diamond (Fd-3m) with Sb on 1.56% of the C sites (2.8×10²¹ cm⁻³), periodic array of neutral dopants, at the undoped r2SCAN lattice, no spin-orbit coupling | DFT-r2SCAN (remark: not checked against measurements) | shift on doping of the lowest level into which the conduction band edge splits -0.320 eV | spectral weight of the lowest level into which the conduction band edge splits 47 % | shift on doping of the second-lowest level into which the conduction band edge splits -0.067 eV | spectral weight of the second-lowest level into which the conduction band edge splits 48 %
polar orthorhombic (Pca21) HfO2 with Sr on 6.25% of the cation sites and compensating vacancies on 3.12% of the O sites, clamped to the polar phase's (001) plane at 0% biaxial strain, in its own lowest orientation, one quasi-random Hf30Sr2O62 cell | DFT-r2SCAN (remark: not checked against measurements) | energy relative to the polar Pca21 film 0.0 meV per formula unit
the reaction AlH3Cl* → AlH3* + Cl* on Al/Ru-terminated RuAl(110) | rev-vdW-DF2 (remark: the saddle is mainly another motion than the bond's breaking) | Al-Cl distance in the transition state (breaking bond) 2.15 Å | magnitude of the transition state's imaginary frequency (rigid slab) 62 cm-1 | net Bader charge on the adsorbate in the transition state -0.04 e | zero-point correction to the forward barrier -0.02 eV
amorphous In-Ga-Zn-O (In:Ga:Zn = 4:1:1), Ga atom (bonded to 4 O; 2.94 Å from the defect) at an O vacancy holding one H (charge -1; as H on metal; the missing O was bonded to 2 In, 1 Ga and 1 Zn; nearest metals Zn at 2.0 Å, In at 2.2 Å, In at 2.3 Å, Ga at 2.5 Å and Ga at 3.3 Å) | LAK on r²SCAN geometries (remark: such values missed their lab check; a learned potential made the glass; it may ionize in a larger cell; metals trap two of the electrons, and in HSE06 such forms are almost never as stable as charge +1) | quadrupole coupling C_Q of ⁷¹Ga 14.3 MHz
the aqueous conversion of [TaO(C5H7O2)2(OH)] (distorted octahedral, singlet, ligand bound by 4 carbonyl O) to [TaO(C5H7O2)(C5H8O2)(OH)2] (octahedral, singlet, ligand bound by 3 carbonyl O, protonated at carbonyl O), balanced by liquid water; ligand, in any protonation state: acetylacetonate | r²SCAN-D4/SMD//B3LYP-D4 with no outer waters (remark: not checked against measurements) | standard Gibbs energy change at 25 °C 25.8 kJ/mol
zinc-blende-type Al0.75Sc0.25N alloyed with Ca and Si at cation fractions of 2.08% and 2.08%, respectively, stress-free, one quasi-random Al34Sc12SiCaN48 cell | DFT-r2SCAN (remark: not checked against measurements) | lattice constant a 4.509 Å
pristine InP(110), As atom (bonded to 3 H, and to In of the surface) of intact adsorbed AsH3, coverage 0.68 per nm² | PBEsol ΔSCF on r²SCAN+rVV10 geometries (remark: its lab check passed, but had no case like this; its calibration, in a metal, may not carry over) | core-level As 3d5/2 binding energy (from the vacuum level of the adsorbate-free surface, calibrated to one measured line) 48.01 eV
the second transition state in the aqueous cleavage of the Si-O bond of Si(OH)2-O in the ring Si(OH)2O(SiH2O)3 (a cluster model of SiO2) by OH⁻ with N(CH3)4⁺, 3 further explicit waters, etchant at 1 mol/L, its parts already together, associative path; at this point: Si-O breaks | ωB97M-V/SMD//B3LYP-D4 | Si-O Wiberg bond order (bond to the leaving group) 0.22 | intrinsic atomic orbital charge on the central Si 1.89 e | intrinsic atomic orbital charge on the leaving O -1.04 e
the reaction Ir(EtCp)(chd)* → Ir(chd)* + (EtCp)* on Ir(111) precovered with 3.7 NH per nm², 1.61 nm² cell, chd: 1,3-cyclohexadiene | r²SCAN+rVV10//rev-vdW-DF2 (remark: the same calculation in rev-vdW-DF2 missed its lab check on clean surfaces' barriers; the layer has a lower arrangement that the search missed; the search may have missed a lower arrangement of the layer; DFT didn't follow the whole path; the saddle is mainly another motion than the bond's breaking; it binds differently on the clean surface; the clean surface's value is doubtful) | energy of the transition state less that on the clean surface, both relative to the gas 1.07 eV
HF-mediated scission, with H3O⁺ present, of the Ge-Ge σ bond in Ge(GeH3)3-GeH3 in water (cluster model of germanium), 3 further explicit waters, etchant at 1 mol/L, its parts already together, an alternative to the lowest path found, direct path with no adduct | ωB97M-V/C-PCM//B3LYP-D4 (remark: this method missed its lab check; ωB97M-V's barriers for Ge and SiGe are far above those from measured etch rates) | Gibbs energy barrier at 25 °C (largest rise from the reactants or any minimum reached first) 198.8 kJ/mol
Rh(C2H4)2Cp adsorbed on Rh(211) precovered with 7.3 CO per nm², 1.78 nm² cell | RPBE//rev-vdW-DF2 (remark: the same calculation in rev-vdW-DF2 missed its lab check on clean surfaces) | formation energy (against Rh(C2H4)2Cp(g)) 2.62 eV | change in adsorption energy from the clean surface (positive if weaker) 2.88 eV
Ir_i in amorphous CaMgSi2O6, charge +1, mean over cells | HSE06 on r²SCAN geometries (remark: not checked against measurements; a learned potential made the glass) | barrier to migrate 10 Å from its lowest site 3.12 eV
intermediate in the aqueous cleavage of the Si-B bond of SiH2(OH)-BH3⁻ (a cluster model of boron-doped silicon) by HF2⁻ with NH4⁺, 3 further explicit waters, etchant at 1 mol/L, its parts already together, direct path with no adduct; at this point: with the bond whole | B3LYP-D4/C-PCM | Si-B distance (bond to the leaving group) 2.259 Å
gaseous Y2(OtBu)2(C5H5)4 in the saturated vapor over solid Y2(OtBu)2(C5H5)4, molecular crystal, space group P21/c, 2 formula units per primitive cell, hypothetical packing copied from the Er analogue | PBE0-D4//rev-vdW-DF2 (remark: the same calculation in rev-vdW-DF2 missed its lab check on differences between like compounds; melting and decomposition are ignored; this method overstates metal-organics' vapor pressures, on average over tenfold; a very soft mode may overstate the entropy and pressure) | mole fraction (at the temperature where the vapor pressure is 1 Torr) 0.48
V_O in low-density a-InGaZnO4 (4.75 g/cm³), mean over sites | HSE06 + transition-state theory with r²SCAN prefactors (remark: a learned potential made the glass; not checked against measurements) | log10 of the lowest-barrier hop's rate per second (charge +2, the vacancy moves, at 100 °C) 2.8 | log10 of the lowest-barrier hop's rate per second (charge +2, the vacancy moves, at 250 °C) 5.7 | log10 of the lowest-barrier hop's rate per second (charge +2, the vacancy moves, at 400 °C) 7.2
reactant complex of the gas-phase abstraction Ir(EtCp)(CO)2 + CH3 → Ir(cyclo[C(CH2CH2)CHCHCHCH])(CO)2 + CH4, doublet | r²SCAN-D4//ωB97X-D3(BJ) (remark: not checked against measurements) | enthalpy at 298 K relative to the separated reactants -4.9 kJ/mol
bilayer of GaSe-type Ga2SSe (S-Ga-Ga-Se from the bottom) sliding from AbbA BccB to AbbA CaaC stacking, sites lettered from the bottom, anions in capitals | r²SCAN+rVV10 (remark: not checked against measurements; the shear stress is rough) | peak interlayer shear stress (out of AbbA BccB stacking) 285 MPa
N adsorbed on clean Mo(211), coverage 8.3 nm⁻², reaction NH3(g) → N(surface) + 3/2 H2(g), 0.97 nm² cell | RPBE//r²SCAN+rVV10 (remark: r2SCAN+rVV10 missed its lab check; a rebuilt layer, which a real surface needn't reach; r2SCAN+rVV10's magnetism here may be an artefact) | mean reaction energy (from zero up to this coverage) -0.35 eV
HfNCl3* → HfCl3* + N* on the Hf/N-terminated HfN(100) surface | RPBE//rev-vdW-DF2 (remark: this method puts whole depositions too far uphill) | reaction energy (each species adsorbed separately) 2.83 eV
amorphous HfSiO4, reaction Si-O + NH3 → Si-NH2 + H-O of one molecule with one Si-O bond, at one 1.62 Å bond picked as typical, with the attacked Si bonded to 4 O, and the leaving O to 2 Si at an angle of 138° to the bond | rev-vdW-DF2 on r²SCAN+rVV10 geometries (remark: not checked against measurements; a learned potential made the glass; other bonds change too; the search is unsure in glasses with a metal) | energy of the molecule beside the bond before it reacts (relative to the free gas and the empty glass) -0.01 eV
Ge_i in a-C:H with 36 at.% H, charge 0, mean over cells | DFT-r2SCAN (remark: not checked against measurements; the glass is a bond-switching model; an electronic state is unsure; a lower path may be missing; the glass settles at the lowest site, which raises the barrier) | barrier to migrate 10 Å from its lowest site 2.65 eV
Ba5Ti4O13 member of the Ruddlesden-Popper homologous series, stress-free, space group Fmm2, the ideal Ruddlesden-Popper cell's axes a ≤ b | PBEsol on r²SCAN+rVV10 geometries (remark: not checked against measurements) | mean Born effective charge of Ba along a 2.77 e | mean Born effective charge of Ba along b 2.77 e | mean Born effective charge of Ba along c 2.82 e | mean Born effective charge of Ti along a 6.12 e | mean Born effective charge of Ti along b 6.12 e | mean Born effective charge of Ti along c 6.10 e
clean Ti(0001) single-crystal surface, ordered monolayer of the carboxylic acid C13H26O2 (R-COOH → RCOO* + ½ H2, R = dodecyl), 3.85 molecules per nm², 2 per cell | optB88-vdW on rev-vdW-DF2 geometries (remark: not checked against measurements; r2SCAN+rVV10's magnetism here may be an artefact; a carboxylate has bent over, and binds through its carbon too; without spin, though the layer may be magnetic) | reaction energy per molecule (from the uncoated surface and the gas, negative if favourable) -6.35 eV
Cl-terminated m-HfO2(-111) (9.2 Cl nm⁻²), reaction Hf* + 4 Cl* + CH3COOH(g) → Hf vacancy + HfCl3(CH3COO)(g) + HCl(g) at a top Hf atom (originally bonded to 4 O and 3 Cl), 1.31 nm² cell | ωB97M-V//r²SCAN+rVV10 (remark: r2SCAN+rVV10 missed its lab check on which materials etch; includes the strain of a crowded layer; may include a rearrangement of the surface) | overall reaction energy per atom removed 1.69 eV